Simulation summary

formula, space group, system, functional, remark, result
Hf4Rh5Sc, P4/mmm, "(110) facet, 9.2 Å thick", PBEsol, -, work function 4.1 eV
CaHSbZn, R3m, "Sn_Sb, doped with 12.5% tin", Hartree-Fock, "doubtful: a missing or small moment may come from starting with too little spin, or none", calculated widest gap near the Fermi level 1.801 eV; calculated gap between filled and empty levels 0.000 eV